DFT results

We ran MACE-MPA-0 (machine-learned potential) on V6PtPd (space group P4/mmm) (-0.5% biaxial strain in the (001) plane) and found that its volume is 13.8 Å³/atom.

We ran GGA-PBE on a sheet of ordered In0.75Ga0.25Se0.75S0.25 (biaxial in-plane strain ε = +2.4%) (remark: doubtful) and found that its ionization energy is 5.82 eV.

We ran PW91 on TiWAl6 (space group P4/mmm, no. 123) ((001) biaxial strain, ε = -1.6%) and found that its computed band gap is 0.00 eV.

Experimentally, TiO2 (rutile, P42/mnm) has a formation enthalpy of -944 kJ/mol (298 K). We ran LDA on TiO2-II (space group Pbcn) (remark: doubtful: it includes the strain energy of another functional's geometry) and found that its energy of formation is -3.38 eV/atom.